Compound  Symmetry  System  Theory  Remark  Result  expt.
orthorhombic Ta2ZrNbSi8  No. 38  -  r2SCAN+SOC  doubtful: it includes the strain energy of another functional's geometry  formation energy -0.38 eV/atom  -
CuCdZn2O4  Pm  -  MACE-MPA-0 (machine-learned potential)  -  bulk modulus 61 GPa  -
tetragonal TaAlBa2O6  No. 123  -  PET-OMat-S (machine-learned potential)  without LO-TO splitting  highest zone-center phonon 678 cm-1  -
hexagonal SbB5N6  No. 187  -  PBE+D3(BJ)  -  density of states within about 0.4 eV of the Fermi level 0.157 states/eV per atom  -
cubic BN  -  -1.5% uniaxial strain along [111]  PBEsol  -  theoretical band gap 4.23 eV  unstrained BN (zincblende, F-43m): band gap 6.4 eV (300 K, indirect)
trigonal V2BiTl3O8  No. 164  -  r2SCAN  -  theoretical gap between filled and empty bands at the mesh's k-points, which can be wider than the band gap (0 if under 0.1 eV) 2.63 eV  -
orthorhombic Ni3CoSi8  No. 65  -3% uniaxial strain along [001]  PBE  -  lattice constant a 7.645 Å; lattice constant b 11.02 Å; lattice constant c 3.717 Å; density 4.876 g/cm³; mean distance to the nearest neighbour 2.319 Å; shortest distance from Si to its first shell of neighbours 2.304 Å  -
tetragonal SnPbAg2Te4  No. 82  -  PBEsol  without LO-TO splitting  highest zone-center phonon 162 cm-1  -